otherwise clean Si(001)-(2×1) surface, reaction PH* → P* + H* (decomposition of an adsorbed fragment; the group's H moves to a surface Si atom that is two bonds from its site) bridging the two atoms of one dimer (Si and Si), surface supercell of 2.36 nm² by r2SCAN+rVV10 (remark: the path was followed in a higher electronic state) -> product-state bond length of the newly formed H–Si bond 1.49 Å